We ran PET-OMat-S (machine-learned potential) on monoclinic Ag2Ga3Y2 (C2/m, monoclinic) and found that its softest optical mode frequency at q = 0 (negative if unstable) is 49.04 1/cm.